| Crystal | Case | Theory | Remark | Result |
|---|---|---|---|---|
| the gas-phase abstraction Si(CH3)3(N(CH3)2) + NH2 → Si(CH2)(CH3)2(N(CH3)2) + NH3 | - | ωB97M-V//ωB97X-D3(BJ) | this method missed its lab check on activation energies | activation enthalpy at 298 K relative to the separated reactants on the doublet surface 31.3 kJ mol⁻¹ |
| gas-phase protolysis MoCp2Cl2 + HCOOH → Mo(HCOO)CpCl2 + CpH | - | PW6B95-D3(BJ)//ωB97X-D3(BJ) | the same calculation in ωB97M-V missed its lab check on activation energies | ΔH‡(298 K) relative to separated reactants on the singlet surface 141.3 kJ mol⁻¹ |
| gas-phase conversion of AlH(CH$_3$)$_2$ to AlH(CH$_3$CH$_2$O)(CH$_3$) via protonolysis by CH$_3$CH$_2$OH with release of CH$_4$ | - | ωB97M-V//ωB97X-D3(BJ) | this method missed its lab check on activation energies | ΔH‡(298 K) relative to separated reactants on the singlet surface -23.1 kJ mol⁻¹ |
| gas-phase conversion of WO(OH)3Cl to WO(OH)4 via protonolysis by H2O with release of HCl | - | ωB97M-V//ωB97X-D3(BJ) | this method missed its lab check on activation energies; the saddle lies below the separated products | ΔH‡(298 K) relative to separated reactants on the singlet surface 1.6 kJ mol⁻¹ |
| the gas-phase oxidative addition Ir(Me-amd)(CO) + H2O → IrH(Me-amd)(OH)(CO) | Me-amd: N,N'-dimethylacetamidinate | r2SCAN-D4//ωB97X-D3(BJ) | the same calculation in ωB97M-V missed its lab check on activation energies | ΔH‡(298 K) relative to separated reactants on the singlet surface -62.9 kJ mol⁻¹ |
| vapor-phase conversion of NbHF$_4$ and SiH$_4$ into NbH$_2$F$_3$ and SiH$_3$F by exchange of ligands | - | PBE0-D3(BJ)//ωB97X-D3(BJ) | not checked against measurements | ΔH‡(298 K) relative to separated reactants on the singlet surface 70.0 kJ mol⁻¹ |
| homogeneous gas reaction AlCl3 + GeH3 → AlCl2 + GeH3Cl (abstraction route) | - | PBE0-D3(BJ)//ωB97X-D3(BJ) | the same calculation in ωB97M-V missed its lab check on activation energies; the saddle lies below the separated products | activation enthalpy at 298 K relative to the separated reactants on the doublet surface 52.4 kJ mol⁻¹ |
| gas-phase reaction WH2Cp2 + TiCl$_4$ → WHCp2Cl + TiHCl$_3$ | - | r2SCAN-D4//ωB97X-D3(BJ) | not checked against measurements; the saddle lies below the separated products | ΔH‡(298 K) relative to separated reactants on the singlet surface 89.8 kJ mol⁻¹ |
| gas-phase conversion of TaH$_2$I$_3$ to TaH$_3$I$_2$ via protonolysis by H$_2$ with release of HI | - | CCSD(T)//ωB97X-D3(BJ) | the same calculation in ωB97M-V missed its lab check on activation energies; the saddle lies below the separated products; its basis overbinds saddles with such heavy atoms, so the barrier is probably too low | ΔH‡(298 K) relative to separated reactants on the singlet surface 132.5 kJ mol⁻¹ |
| gas-phase protolysis Co(EtCp)2 + HCOOH → Co(EtCp)(HCOO) + EtCpH | EtCpH: 1-ethylcyclopentadiene | r2SCAN-D4//ωB97X-D3(BJ) | the same calculation in ωB97M-V missed its lab check on activation energies | ΔH‡(298 K) from separated reactants on the quartet surface 66.4 kJ mol⁻¹ |
| the gas-phase ligand exchange BBr(CH3)2 + Al(CH3)3 → B(CH3)3 + Al(CH3)2Br | - | PBE0-D3(BJ)//ωB97X-D3(BJ) | not checked against measurements | ΔH‡(298 K) relative to separated reactants on the singlet surface -27.3 kJ mol⁻¹ |
| the gas-phase ligand exchange RuHCl(CO)3 + SiH4 → RuH2(CO)3 + SiH3Cl | - | PBE0-D3(BJ)//ωB97X-D3(BJ) | not checked against measurements; the saddle lies below the separated products | ΔH‡(298 K) relative to separated reactants on the singlet surface -1.5 kJ mol⁻¹ |
| gas-phase reaction between Ti(CH$_3$)Cl$_3$ and atomic H yielding Ti(CH$_2$)Cl$_3$ and H$_2$ by abstraction | - | CCSD(T)//ωB97X-D3(BJ) | the same calculation in ωB97M-V missed its lab check on activation energies; its basis overbinds saddles with such heavy atoms, so the barrier is probably too low | activation enthalpy at 298 K relative to the separated reactants on the doublet surface 30.2 kJ mol⁻¹ |
| gas-phase conversion of TaBr$_2$F$_3$ to TaBrF$_4$ via protonolysis by HF with release of HBr | - | CCSD(T)//ωB97X-D3(BJ) | the same calculation in ωB97M-V missed its lab check on activation energies; its basis overbinds saddles with such heavy atoms, so the barrier is probably too low | ΔH‡(298 K) relative to separated reactants on the singlet surface -12.0 kJ mol⁻¹ |
| homogeneous gas reaction SiCl(CH$_3$)$_3$ + CH$_3$ → Si(CH$_3$)$_3$ + CH$_3$Cl (abstraction route) | - | PBE0-D3(BJ)//ωB97X-D3(BJ) | the same calculation in ωB97M-V missed its lab check on activation energies | activation enthalpy at 298 K relative to the separated reactants on the doublet surface 142.4 kJ mol⁻¹ |
| gas-phase ligand exchange Mo((CH3)3CN)2(N(CH3)2)2 + SiH(CH3)3 → MoH((CH3)3CN)2(N(CH3)2) + Si(CH3)3(N(CH3)2) | - | PBE0-D3(BJ)//ωB97X-D3(BJ) | not checked against measurements | ΔH‡(298 K) relative to separated reactants on the singlet surface 56.6 kJ mol⁻¹ |
| gas-phase conversion of TaBr$_2$I$_3$ to TaBrI$_4$ via protonolysis by HI with release of HBr | - | PBE0-D3(BJ)//ωB97X-D3(BJ) | the same calculation in ωB97M-V missed its lab check on activation energies | ΔH‡(298 K) relative to separated reactants on the singlet surface 12.4 kJ mol⁻¹ |
| homogeneous gas reaction of IrCl3 with N2O yielding IrOCl3 and N2 by transfer of an oxygen atom | - | PW6B95-D3(BJ)//ωB97X-D3(BJ) | the same calculation in ωB97M-V missed its lab check on activation energies; strong spin-orbit coupling is left out; a far lower saddle may exist | TS enthalpy relative to isolated reactants (triplet surface, T = 298 K) 52.0 kJ mol⁻¹ |
| the gas-phase protolysis SiH(CH3)2(OH) + H2O → SiH(CH3)(OH)2 + CH4 | - | PW6B95-D3(BJ)//ωB97X-D3(BJ) | the same calculation in ωB97M-V missed its lab check on activation energies | ΔH‡(298 K) relative to separated reactants on the singlet surface 161.2 kJ mol⁻¹ |
| reaction CpNi(C3H5)(g) + GeH$_4$(g) → CpNiH(g) + GeH$_3$CH$_2$CHCH$_2$(g) | - | PBE0-D3(BJ)//ωB97X-D3(BJ) | not checked against measurements | TS enthalpy relative to isolated reactants (triplet surface, T = 298 K) 110.1 kJ mol⁻¹ |
| the gas-phase abstraction IrCl(CO)3 + SiH3 → Ir(CO)3 + SiH3Cl | - | PBE0-D3(BJ)//ωB97X-D3(BJ) | the same calculation in ωB97M-V missed its lab check on activation energies; the saddle lies below the separated products; strong spin-orbit coupling is left out | activation enthalpy at 298 K relative to the separated reactants on the doublet surface -68.1 kJ mol⁻¹ |